Within r2SCAN+rVV10, BaSr₃S₄(001) surface (space group P4/mmm) (SrS termination above SrS and SrS and, on the other side, BaS termination above SrS) is found to have a mean surface energy of 0.49 J/m², a filled surface states above valence top of 0.11 eV and a mean tensile surface stress averaged over directions of 0.8 N/m.
Within r2SCAN+rVV10, the (110) surface of AgInAl4Te8 (space group C2) (ending in half a plane of Te over AgAl2 and, on the other side, ending in half a plane of Te over Te) is found to have a mean surface energy of 0.58 J/m² and a mean tensile surface stress averaged over directions of 0.5 N/m.
Cd₃O₂S(101) surface (space group Cc) (Cd termination above CdO₂S) was studied in DFT-r2SCAN, where its mean surface energy equals 0.66 J/m² and its mean tensile surface stress averaged over directions equals -0.2 N/m.
Within DFT-r2SCAN, the (11-20) surface of Ti6Sn2P (space group P-62m) (ending in Ti over 2 Ti and, on the other side, ending in 2 Ti over Sn2P) is found to have a mean surface energy of 1.83 J/m² and a mean tensile surface stress averaged over directions of 0.6 N/m.
Within DFT-r2SCAN, the (001) surface of Mn3FeB4 (space group Pm) (ending in Mn over B, B, Mn and Fe and, on the other side, ending in Mn over B, B and Fe) is found to have a mean surface energy of 2.99 J/m² and a mean tensile surface stress averaged over directions of -0.1 N/m.
CaCu₂F₉(01-11) surface (space group P321) (half a layer of F termination above F and 3 F and, on the other side, half a layer of F termination above F and F) was studied in DFT-r2SCAN (remark: The work function lies outside the usual range, so it may be wrong; The electron affinity lies outside the usual range, so it may be wrong), where its mean surface energy equals 0.34 J/m² and its mean tensile surface stress averaged over directions equals 0.5 N/m.
The (100) surface of Ca3YTi4O12 (space group Pm) (ending in 2 O over O and, on the other side, ending in 2 O over O, CaYTi2, O, 2 O, 2 O and O) was studied in DFT-r2SCAN, where its mean surface energy equals 1.33 J/m² and its mean tensile surface stress averaged over directions equals 1.5 N/m.
The (100) surface of half-Heusler MgNiSb (space group F-43m) (ending in MgSb over Ni and, on the other side, ending in Ni over MgSb) was studied in DFT-r2SCAN, where its mean surface energy equals 1.26 J/m² and its mean tensile surface stress averaged over directions equals 0.3 N/m.
Within DFT-r2SCAN, SrNb₅Se₈(001) surface (space group C2/m) (Se termination above Se and Se and, on the other side, Nb termination above SrSe₂) is found to have a mean surface energy of 0.71 J/m² and a mean tensile surface stress averaged over directions of 0.2 N/m.
Within DFT-r2SCAN, the (001) surface of Sr2Rh4Sn3Sb (space group P-4m2) (ending in half a plane of Sr over Sn and, on the other side, ending in half a plane of Sr over Rh) is found to have a mean surface energy of 1.06 J/m² and a mean tensile surface stress averaged over directions of 1.0 N/m.
The (010) surface of HfFeSi2 (space group Immm) (ending in HfSi3 (out of HfSi4) over Si and, on the other side, ending in Si (out of HfSi4) over Si) was studied in DFT-r2SCAN, where its mean surface energy equals 2.11 J/m² and its mean tensile surface stress averaged over directions equals 2.8 N/m.
La₆Mg₅Ga(001) surface (space group Cmmm) (3 Mg termination above 3 La and, on the other side, 3 La termination above Mg₂Ga) was studied in DFT-r2SCAN, where its mean surface energy equals 0.86 J/m² and its mean tensile surface stress averaged over directions equals 1.1 N/m.